DFT results

CH3C(C)CHC(CH2)CH3/Ru(0001) by r2SCAN+rVV10//rev-vdW-DF2 (remark: the same calculation in rev-vdW-DF2 missed its lab check) → ΔE_form (ref. CH4(g) and H2(g)) 4.83 eV
amorphous phase of In-Ga-Zn-O with 1:1:2 cation stoichiometry, H atom (neighbours In at 1.76 Å (which has 5 O), Zn at 1.90 Å (3 O); nearest O at 2.60 and 2.82 Å; H at 2.15 Å) at an O vacancy holding two H (charge 0; as two H on metals; the missing O was bonded to 2 In and 2 Zn; nearest metals Zn at 1.8 Å, In at 2.2 Å, In at 2.4 Å, Zn at 3.0 Å and Ga at 3.4 Å) by LAK on r2SCAN geometries (remark: such values missed their lab check, which had only other elements; a learned potential made the glass) → ²H quadrupole coupling constant C_Q 0.072 MHz, asymmetry ηQ of the quadrupole coupling tensor 0.08
aqueous Ge–Si cleavage reaction between OH⁻ and Ge(OSiH3)(SiH3)2-SiH3 (a molecular model of SiGe with a native oxide overlayer), 3 extra explicit H2O, [etchant] = 1 M, associative pathway by PBE0-D3(BJ)/SMD//B3LYP-D4 (remark: this method missed its lab check; the change with temperature is unreliable; rough, as its top isn't a saddle; ωB97M-V's barriers for Ge and SiGe are far above those from measured etch rates) → per-bond log10 TST rate (rate in s⁻¹) for 1 M etchant at T = 80 °C -4.3
HfO2 in the tetragonal P42/nmc structure with Al replacing 12.5% of the cations, charge-balanced by vacancies on 3.12% of the O sites, stress-free, Hf28Al4O62 SQS supercell, one configuration by HSE (remark: not checked against measurements; the tetragonal cell is distorted, and is tetragonal only on average) → ⟨ε∞⟩ 4.19
germanium, hydrogen interstitial, 1×10²⁰ cm⁻³ of defects in the +1 charge state, neglecting phonon-carrier scattering by PBEsol (partly with r2SCAN force constants) + T-matrix and Boltzmann transport (remark: the same calculation in r2SCAN missed its lab check on dopants that give free carriers; the host's gap nearly or wholly closes in this functional; rough, as an atom is too loosely held to be harmonic) → κL (300 K, boundary MFP 20 nm) 6.55 W/(m K), κL (300 K, boundary MFP 100 nm) 13.2 W/(m K), κL (300 K, boundary MFP 1000 nm) 24.1 W/(m K)
gaseous Mo(CO)3(PH3)⁺, cation of: tricarbonyl(phosphine)molybdenum by ωB97M-V//ωB97X-D3(BJ) → spin multiplicity of the lowest electronic state 2
Zn(C2H5)(1,1,1,5,5,5-hexafluoro-2,4-pentanedionate) on the Ir(111) surface, hfac: hexafluoroacetylacetonate by detailed balance with unit sticking on optB88-vdW//rev-vdW-DF2 (remark: the same calculation in rev-vdW-DF2 missed its lab check on binding energies; some starts fell apart, so it may be short-lived) → base-10 logarithm of the desorption rate constant in s⁻¹ at 200 °C -6.9, base-10 logarithm of the desorption rate constant in s⁻¹ at 300 °C -2.1, base-10 logarithm of the desorption rate constant in s⁻¹ at 400 °C 1.2
C–V pair (neutral atoms, isolated), lowest-energy state found, with respect to the isolated atoms by scalar-relativistic LDA (remark: not checked against measurements) → E_int at R = 1.4 Å -5.043 eV
cubic diamond (carbon), substitutional nitrogen atom, net charge +1 e by GGA-PBEsol → on-site IFC of N (isotropic) 37.4 eV/Å²
Si-O bond breaking by H3PO4(aq) in SiO2 modeled as a Si(OH)2F-OSi(OH)3 cluster, 3 extra explicit H2O, [etchant] = 1 M, associative pathway by LC-ωPBE-D3(BJ)/SMD//B3LYP-D4 (remark: this method missed its lab check) → relative Gibbs energy of the pre-reactive complex (25 °C, separated reactants as zero) 14.4 kJ/mol, relative Gibbs energy of TS1 (Si-O formation, 25 °C, separated reactants taken as zero) 36.0 kJ/mol, relative free energy ΔG of the adduct IM1 at 25 °C (separated reactants taken as zero) 25.7 kJ/mol, ΔG‡(TS2, H transfer) measured from the separated reactants at 25 °C 50.0 kJ/mol, relative free energy at 25 °C of the adduct formed as the second intermediate, with the sum of the isolated reactants set to zero 47.8 kJ/mol, G_rel of the 3rd TS (Si-O bond-breaking step, T = 25 °C, zero at isolated reactants) 55.7 kJ/mol
amorphous InGaZnO4, O atom (bonded to 2 In and 2 Ga; 3.44 Å from the defect) at an O vacancy holding one H (charge -1; as H on metal; the missing O was bonded to 3 In and 1 Zn; nearest metals Zn at 1.7 Å, In at 2.0 Å, In at 2.3 Å, In at 2.3 Å and Zn at 3.0 Å) by r²SCAN (remark: not checked against measurements; a learned potential made the glass; it may ionize in a larger cell; metals trap two of the electrons, and in HSE06 such forms are almost never as stable as charge +1; without the cell's charged background, about 0.2 eV higher per unit of positive charge; with the core hole its sign may differ) → O 1s binding energy shift in the initial-state approximation, relative to the O mean in the pristine film -0.56 eV, O 1s binding energy shift in the initial-state approximation, relative to the same atom without the defect -0.20 eV
polar orthorhombic (Pca21) HfO2 with Sc on 6.25% of the cation sites and compensating vacancies on 1.56% of the O sites, (111) film at -1% biaxial strain, one quasi-random Hf30Sc2O63 cell, single domain, axis 1 the long one and 3 along the polarization as counted from fluorite by GGA-PBEsol (remark: not checked against measurements) → effective piezoelectric coefficient d33,f of a clamped film along the film normal -1.77 pm/V